Calculated properties

| Crystal | Symmetry | Case | Method | E_form [eV atom⁻¹] |
|---|---|---|---|---|
| NbNiYO5 | Pbam | - | r2SCAN+U | -2.8 |
| Al2ZnS4 | I-4 | NM calculation | r2SCAN+rVV10 | -1.2 |
| V3LaO6 | C2/m | - | r2SCAN+U | -2.7 |
| Ta4Si | P2/c | - | r2SCAN | -0.3 |